Formula	Space group	Case	Theory	Remark	Result
rhombohedral FeBi2LaO6	R3	-	PET-OMat-S (machine-learned potential)	-	volume 15.4 Å³/atom
rhombohedral MoWTaP3	R3	-	DFT-r2SCAN	doubtful: it includes the strain energy of another functional's geometry	energy of formation -0.69 eV/atom
monoclinic Sn2NiCu5	Pm	+1.6% uniaxial deformation along [001]	DFT-PBE	-	density of states within about 0.2 eV of the Fermi level 0.353 states/eV per atom
In2Te5	I4/m	+2.25% uniaxial strain along [001]	DFT-PBEsol	-	lattice constant a 7.956 Å; lattice constant c 7.456 Å; density 6.105 g/cm³; mean distance to the nearest neighbour 2.864 Å; shortest distance from In to its first shell of neighbours 2.838 Å; longest distance from In to its first shell of neighbours 2.838 Å